According to HSE06, F on O's site next to Zr on Y's site in cubic Y2O3 [Ia-3] (charge -1, spin 1/2, on the Y site with 6 O at a mean 2.28 Å, about C1 symmetry, nucleus: Y with 6 O at 2.24 to 2.38 Å, 3.71 Å from the atom with the most spin) (remark: hardly checked against measurements for such a metal; the orbital term is left out, and may be large; the isotropic part lacks core polarization) has an isotropic HFCC of ⁸⁹Y of -21.5 MHz and an anisotropic ⁸⁹Y hyperfine parameter b (A∥ = a + 2b) of -2.92 MHz.